BaGe₄O₉ (P321, No. 150), Al at the Ge position (AlGe), site 1a at 0 0 0
functional: r2SCAN with HSE06 band edges
remark: The perfect crystal gains by a distortion that a defect or a carrier set off in another calculation, so it is probably unstable at 0 K, and these numbers are for the undistorted form
zero phonon line (electron capture at charge 0): 3.54 eV
relaxation energy (electron capture at charge 0): 1.29 eV
mean phonon energy (electron capture at charge 0): 59 meV
lower bound on the Huang Rhys factor (electron capture at charge 0): 22.0
classical barrier to nonradiative capture (electron capture at charge 0): 0.97 eV
emission peak if radiative (electron capture at charge 0): 2.24 eV

La₂CoC(001) surface (Immm, No. 71), top layer La, then CoC
functional: r2SCAN+rVV10
surface energy: 0.6 J/m²